AlSiCN [P3m1, no. 156], +3% isotropic strain within the (11-20) plane
functional: PBEsol
energy relative to the unstrained cell: 26.73 meV/atom
mean in-plane stress, positive in tension: 13.33 GPa

orthorhombic CuTe, +4.5% isotropic strain within the (001) plane
functional: optB88-vdW
remark: doubtful
energy relative to the unstrained cell: 14.01 meV/atom

RbSc2Cl7 [Cmmm], +1.5% biaxial strain in the (001) plane
functional: LDA
energy relative to the unstrained cell: 3.888 meV/atom
mean in-plane stress, positive in tension: 1.642 GPa

SnO2 [Pbca, no. 61], +1% isotropic strain within the (001) plane
functional: r2SCAN+rVV10
energy relative to the unstrained cell: 2.589 meV/atom
mean in-plane stress, positive in tension: 3.447 GPa